Computed values

a free-standing (-111) film of 6 cation layers cut from monoclinic (P21/c) Hf0.5Zr0.5O2, Hf and Zr in alternate planes, bare, doped with 2 Y for Hf and 1 O vacancy per 44 Å² cell, dopants in the middle layers by r2SCAN+rVV10 (remark: not checked against measurements) => mean effective coordination number (ECoN) of Y 6.4, ⟨d_bond⟩ of Y 2.268 Å, mean Y Bader charge 2.24 e, distance between the two closest Y atoms 3.56 Å, minimum distance between Y and the oxygen vacancy 1.96 Å, average bond vector change in regions remote from the dopants 0.06 Å
a free-standing (01-12) film of 8 cation layers cut from α (corundum, R-3c) Al2O3, indexed on a 4.8 × 4.8 × 13.0 Å cell, 2×2 cell, bare, doped with 1 Y for Al per 97 Å² cell, dopants in the outermost cation layer by r2SCAN+rVV10 (remark: not checked against measurements) => mean effective coordination number (ECoN) of Y 4.1, ⟨d_bond⟩ of Y 2.160 Å, mean Y Bader charge 2.21 e, average bond vector change in regions remote from the dopants 0.00 Å
m-HfO2 (001) slab in vacuum (P21/c, 6 cation layers), 2×1 cell, bare, doped with 2 Y for Hf and 1 O vacancy per 53 Å² cell, dopants in the middle layers by r2SCAN+rVV10 (remark: not checked against measurements; the doped film is only metastable) => mean effective coordination number (ECoN) of Y 6.3, ⟨d_bond⟩ of Y 2.257 Å, mean Y Bader charge 2.23 e, distance between the two closest Y atoms 4.24 Å, minimum distance between Y and the oxygen vacancy 2.03 Å, average bond vector change in regions remote from the dopants 0.06 Å